First-principles data

| Formula | Symmetry | Functional | Remark | Top optical phonon [cm-1] |
|---|---|---|---|---|
| ZrGa7 | Fm-3m | HSEsol | without LO-TO splitting | 222 |